DFT results

diffusion of the Ni self-interstitial along the Σ3 (111)[1-10] symmetric tilt grain boundary in fluorite NiSi2; RPBE (remark: not checked against measurements); E_segr vs the same defect in bulk NiSi2 (<0 = bound) -1.38 eV